1. rhombohedral CrTe2F [R-3m]: MS-B86bl density of states within about 0.2 eV of the Fermi level 0.423 states/eV per atom, mean Fermi velocity 3.873 10⁵ m/s, spin polarisation near the Fermi level 33.00 %, largest spin moment on one atom 2.982 μB
2. trigonal Mo4S3SeTe4 [P3m1], +1.5% biaxial strain in the (0001) plane: r²SCAN+rVV10 volume 22.4 Å³/atom
3. orthorhombic HgSnS [Cmcm], at 0.5 GPa: rev-vdW-DF2 volume 26.2 Å³/atom
4. hexagonal Zr2SnP [P6_3/mmc]: PET-OMat-S (machine-learned potential) lowest optical phonon at the zone centre (negative if imaginary) 69.49 cm⁻¹
5. orthorhombic CoPt [Pmma], at 20 GPa: HSE06 net moment 1.27 μB/atom; vs experiment: CoPt (CuAu type, P4/mmm) at ambient pressure: saturation moment per atom = 1 μB (0 K, ordered state)
6. trigonal ordered ZrSe1.6Te0.4 [P3m1]: rev-vdW-DF2 density of states within about 0.4 eV of the Fermi level 0.241 states/eV per atom
7. monoclinic Si5Ge6C [Pm]: PET-OMAD-S (machine-learned potential) volume 19.5 Å³/atom
8. tetragonal InBi [P4/nmm], +4.5% biaxial strain in the (100) plane, other dimensions held: PBEsol+D3(BJ) density of states within about 0.2 eV of the Fermi level 0.308 states/eV per atom
9. CoC4N2H4Br2 [Cmmm]: LDA net moment 0.07 μB/atom
10. triclinic C18H14O2Se2 [P-1], -1.5% biaxial strain in the (010) plane: HSE06+D3(BJ) (remark: doubtful) mean electron mass 1.03 m_e
11. CeLaCd3Pb3 [P-4m2], +2.4% biaxial strain in the (100) plane: revTPSS density of states within about 0.2 eV of the Fermi level 1.236 states/eV per atom
12. triclinic C18H12ClN3O3 [P-1], at 8 GPa: r²SCAN+D3(BJ) lowest optical phonon at the zone centre (negative if imaginary) 39.99 cm⁻¹
13. tetragonal ZrOS [P4/nmm]: PET-OMat-S (machine-learned potential) shear modulus (Hill average) 79.58 GPa, Young's modulus (Hill average) 205.1 GPa, elastic constant C11 254.5 GPa, elastic constant C12 121.7 GPa, elastic constant C13 110.3 GPa, elastic constant C33 259.7 GPa
14. tetragonal Rb2CuBr7 [I4/mmm]: rSCAN calculated smallest direct gap 0.726 eV
15. monoclinic Li2CdSiS2Se2 [Cc]: r2SCAN hole mass (harmonic mean over directions) 0.904 m_e
16. tetragonal ordered Nb0.375Ta0.625 [P4/mmm]: r²SCAN-L density of states within about 0.2 eV of the Fermi level 1.425 states/eV per atom
17. tetragonal Rh3Ni3Ru2Al8 [P4/mmm]: PBEsol density of states within about 0.4 eV of the Fermi level 0.348 states/eV per atom
18. orthorhombic MgCd3S3Se [Pmmm]: HSE06 volume 20.4 Å³/atom
19. Fe2PdPtTe8 [C2/m], -1% biaxial strain in the (001) plane: PBEsol volume 22.9 Å³/atom
20. cubic Ru6CoAu [Pm-3]: r²SCAN-L (remark: doubtful) net moment 0.22 μB/atom
21. Ti5VSn2O2 [Amm2], at 3 GPa: r2SCAN longest distance from O to its first shell of neighbours 2.089 Å, change in volume -2.087 %
22. trigonal PbMn2F6 [P-31m]: r²SCAN+rVV10 largest spin moment on one atom 4.605 μB
23. tetragonal TaVCo [P4/nbm]: PBEsol volume 13.7 Å³/atom
24. trigonal K6OSe2 [P-3m1]: HSE06+BSE median energy of the optical transitions 5.000 eV